Calculated properties

r2SCAN with HSE06 band edges run on tetragonal Zn2SeS (space group P-4m2) finished: p-type limit of EF − EV = -0.42 eV, n-type doping limit below the CBM = -0.06 eV
r2SCAN with HSE06 band edges run on orthorhombic Cu3P4S3Br3 (space group Pnma) finished: p-type limit of EF − EV = -0.35 eV, n-type doping limit below the CBM = 1.49 eV
r2SCAN with HSE06 band edges run on marcasite-type RuTe2 (space group Pnnm) finished: p-type limit of EF − EV = -0.94 eV, n-type doping limit below the CBM = -0.44 eV
r2SCAN with HSE06 band edges run on monoclinic LaVO4 (remark: only lower bounds) finished: p-type limit of EF − EV = 1.79 eV, n-type doping limit below the CBM = 0.05 eV
r2SCAN with HSE06 band edges run on Li7NbO6 (space group R3) (remark: The perfect crystal gains by a distortion that a defect or a carrier set off in another calculation, so it is probably unstable at 0 K, and these numbers are for the undistorted form) finished: p-type limit of EF − EV = 2.22 eV, n-type doping limit below the CBM = 0.89 eV
r2SCAN with HSE06 band edges run on orthorhombic Nb2Pd3Se8 (space group Pbam) (remark: only lower bounds) finished: p-type limit of EF − EV = -0.52 eV, n-type doping limit below the CBM = -0.87 eV
r2SCAN+rVV10 with HSE06 band edges run on monoclinic LaBi3Se6 (space group P2_1/m) finished: p-type limit of EF − EV = 0.37 eV, n-type doping limit below the CBM = 0.27 eV
r2SCAN+rVV10 with HSE06 band edges run on tetragonal K4Ru2OCl10 (space group I4/mmm) (remark: only lower bounds) finished: p-type limit of EF − EV = 0.70 eV, n-type doping limit below the CBM = -0.68 eV